Calculations on monoclinic PdCl2 (C2/m) (spin-paired calculation) with r2SCAN+rVV10 yield an energy of formation of -0.67 eV per atom. In the lab, PdCl2 (phase not stated) shows a formation enthalpy of -184 kJ/mol, or -0.636 eV/atom (298 K).